First-principles data

Calculations on interstitial O near the interface of SiO2 with the polar 4H-SiC faces, (0001) and (000-1) (interface 1 of SiO2 on Si-face 4H-SiC (0001), 0.3 Å into the 4H-SiC, coordinated by 1 C and 1 Si in charge state 0 and by 2 Si in charge state -2) with HSE (remark: one site in one model; a metastable level; its rebonding leaves an atom further out short of a bond; the defect moves or rebonds away from this site; its depth differs with its charge; this method missed its lab check) yield a defect level (-1/-2) above EV of 4H-SiC of 1.41 eV, a -1/-2 transition level below the CBM of 4H-SiC of 1.73 eV, an E(-1/-2) − EV, with EV of amorphous SiO2 of 3.59 eV and a trap level (-1/-2) below EC of a-SiO2 of 3.88 eV.
Calculations on a silicon dangling bond bonded to three C with N substituted for the silicon atom, near the interface of Al2O3 on 4H-SiC(0001) (0.9 Å deep in 4H-SiC, interface 1, Si-face (0001) 4H-SiC/Al2O3) with HISS (remark: one site in one model; the same calculation in HSE06 missed its lab check) yield a defect level (+1/0) above EV of 4H-SiC of 1.14 eV and a defect level (0/-1) above EV of 4H-SiC of 3.59 eV.